Simulation summary

When K2BaIrO4 (I-4m2, no. 119) ((001)-plane biaxial strain: +1%) is calculated with HSE06, the relative change in the (001) interplanar spacing is -0.531 %.
When WPd3Cu2 (P4/mmm, no. 123) ((001)-plane biaxial strain: +1%) is calculated with r2SCAN, the relative change in the (001) interplanar spacing is -1.590 %.
We ran r2SCAN on Ru4CoPtAl6 (P4/mmm, no. 123) ((001)-plane biaxial strain: +0.5%) and found that its relative change in the (001) interplanar spacing is -0.396 %.
When Sr4Cr3O10 (I4/mmm, no. 139) ((001)-plane biaxial strain: -1.6%) is calculated with r2SCAN (remark: not the ground state), the relative change in the (001) interplanar spacing is 1.504 %.
We ran r2SCAN on ZrPt6Ag (P4/mmm, no. 123) ((001)-plane biaxial strain: +1.2%) and found that its relative change in the (001) interplanar spacing is -1.494 %.
When Cr5B3 (I4/mcm, no. 140) ((001)-plane biaxial strain: -0.75%) is calculated with r2SCAN, the relative change in the (001) interplanar spacing is 0.499 %.
We ran r2SCAN on Fr2CuCl5 (P4/mmm) (-0.75% biaxial strain in the (001) plane) and found that its relative change in the (001) interplanar spacing is 0.573 %.
When SrMgAg5 (I-4m2, no. 119) ((001)-plane biaxial strain: -1%) is calculated with r2SCAN, the relative change in the (001) interplanar spacing is 0.781 %.